{"formula": "MgCd4S3Te2", "sg": "I-4m2", "xc": "DFT-PBEsol", "remark": "doubtful", "ε_∞ (isotropic average)": 6.852, "average lattice thermal conductivity at 300 K [W/mK]": 3.964, "phonon thermal conductivity perpendicular to the c-axis at 300 K [W/mK]": 4.708, "average lattice thermal conductivity of the isotopically pure crystal at 300 K [W/mK]": 4.047, "directionally averaged long-wavelength refractive index": 2.618}
{"formula": "BaMn2As2O", "sg": "P4/mmm", "xc": "AM05+U+SOC", "density of states N(E) averaged over approximately E_F ± 0.4 eV [states/eV per atom]": 0.395, "maximum spin magnetic moment on a single atom [Bohr magnetons]": 4.101, "magnitude of the largest atomic orbital magnetic moment [Bohr magnetons]": 0.001}